First-principles data

| Crystal | System | Theory | Remark | ¹⁷O NMR quadrupolar coupling parameter C_Q [MHz] |
|---|---|---|---|---|
| am-InGaZnO$_{4}$ | O atom (bonded to 1 Ga and 3 Zn at 1.90 to 2.08 Å), quenched structure 3, no defects | LAK on r2SCAN geometries | such values missed their lab check; a learned potential made the glass | -3.25 |